compound; space group; system; functional; remark; result
alpha-quartz SiO2; P3221; Mg on Si's site, net spin 1 μB at charge -1 and 0 μB at charge -2; r2SCAN; such values missed their lab check; "E_rel (q = -1, from the q = -2 geometry) 0.64 eV; Huang–Rhys factor in charge state -1, starting from the geometry of charge state -2 11; effective phonon energy ħΩ in charge state -1, along the -1/-2 configuration coordinate 36 meV; E_rel (q = -2, from the q = -1 geometry) 0.70 eV; Huang–Rhys factor in charge state -2, starting from the geometry of charge state -1 12; effective phonon energy ħΩ in charge state -2, along the -1/-2 configuration coordinate 40 meV"
amorphous InGaZnO4; -; "O atom (bonded to 1 In, 1 Ga and 1 Zn; 2.83 Å from the defect) at interstitial H (charge -1; as H on metal; nearest metals Ga at 1.6 Å, Ga at 2.1 Å, Zn at 3.3 Å, In at 3.3 Å and Ga at 3.3 Å)"; HSE06 on r2SCAN geometries; "such values missed their lab check; a learned potential made the glass; usually not the lowest form at this charge"; nuclear quadrupole coupling constant C_Q of ¹⁷O 3.68 MHz